Calculated properties

With PET-OMAD-S+D3(BJ) (machine-learned potential), we obtain for InGaSSe [P-6m2] (+1.5% biaxial strain in the (0001) plane, other dimensions held) an energy relative to the unstrained cell of 3.672 meV/atom and a mean in-plane stress, positive in tension of 1.601 GPa. Calculations on Ba<sub>2</sub>ZrNbO<sub>6</sub> [Fm-3m, #225] with SevenNet-l3i5 (machine-learned potential) yield a volume of 14.9 Å³/atom. With r2SCAN meta-GGA, we obtain for Ag<sub>3</sub>Cu<sub>3</sub>Sn<sub>2</sub> [P-6m2, #187] (+2.4% strain along the [1-100] axis, no transverse cell relaxation) a mean distance to the nearest neighbour of 2.796 Å, a shortest distance from Sn to its first shell of neighbours of 2.849 Å and a longest distance from Sn to its first shell of neighbours of 2.975 Å. With PBE+D3(BJ), we obtain for Ga<sub>4</sub>SeS<sub>3</sub> [P3m1, #156] (-0.8% equibiaxial strain in (0001)) (remark: without LO-TO splitting) a highest zone-center phonon frequency of 355 cm-1.